DFT results

* cubic PoSe₃ [Im3̄m], (001) surface plane, d_slab = 8.8 Å: HSE12s density of states N(E) averaged over approximately EF ± 0.2 eV 0.549 states/eV per atom
* VMoSi, (101̄0)-oriented slab, slab thickness of about 12 Å, indexed in the ordered cell, V atoms nearest the surface replaced with Nb: DFT (PBEsol) density of states N(E) averaged over approximately EF ± 0.2 eV 0.753 states/eV per atom
* Sc2Ni2Si [Immm]: DFT-LDA density of states N(E) averaged over approximately EF ± 0.2 eV 0.826 states/eV per atom
* orthorhombic Ba₃Sr₂Pd [Immm], (010) surface plane, d_slab = 9.3 Å: r²SCAN+SOC density of states N(E) averaged over approximately EF ± 0.2 eV 1.077 states/eV per atom
* tetragonal InAu₇Ge₂ [I4/mmm], (100) surface plane, d_slab = 8.7 Å: optPBE-vdW density of states N(E) averaged over approximately EF ± 0.2 eV 0.302 states/eV per atom
* monoclinic W₅Mo [C2/m], (100) surface plane, d_slab = 14.2 Å: DFT (PBEsol) (remark: doubtful: this method may have relaxed the cell to another structure than the given one) density of states N(E) averaged over approximately EF ± 0.2 eV 0.805 states/eV per atom
* VMo2 [Cmcm], (001) surface, 13.0 Å film: r²SCAN+SOC density of states N(E) averaged over approximately EF ± 0.2 eV 0.755 states/eV per atom
* trigonal La₃P₂S [P3̄m1], (112̄0) surface plane, d_slab = 4.2 Å: TM density of states N(E) averaged over approximately EF ± 0.2 eV 0.418 states/eV per atom
* hexagonal BaAuGe [P6̄m2], (112̄0) surface plane, d_slab = 4.4 Å: r2SCAN meta-GGA density of states N(E) averaged over approximately EF ± 0.2 eV 1.138 states/eV per atom
* tetragonal Ag₇Al [I4/mmm], (100) surface plane, d_slab = 10.1 Å: r²SCAN+SOC (remark: doubtful) density of states N(E) averaged over approximately EF ± 0.2 eV 0.352 states/eV per atom
* Au₈Sb, (110)-oriented slab, ~13 Å thick, outermost Au replaced by Cu: EV93 density of states N(E) averaged over approximately EF ± 0.2 eV 0.361 states/eV per atom
* tetragonal BaRhGe₃ [I4mm]: mBEEF density of states N(E) averaged over approximately EF ± 0.2 eV 0.374 states/eV per atom